Calculated properties

In₁₀Ge₈As₅₀Se₃₂ glass
functional: r2SCAN+rVV10
remark: a learned potential made the glass
electronic dielectric constant: 11.7
static dielectric constant: 18.0

amorphous In63Ga29Sn8 oxide
functional: r2SCAN+rVV10
remark: a learned potential made the glass
electronic dielectric constant: 4.22
static dielectric constant: 14.7

amorphous Zn40In28Sn25Ga7 oxide
functional: r2SCAN+rVV10
remark: a learned potential made the glass
electronic dielectric constant: 4.32
static dielectric constant: 14.1

65.5SnO₂·11.7In₂O₃·17.5SiO₂·5.3Ga₂O₃ glass
functional: r2SCAN+rVV10
remark: a learned potential made the glass
electronic dielectric constant: 3.93
static dielectric constant: 13.7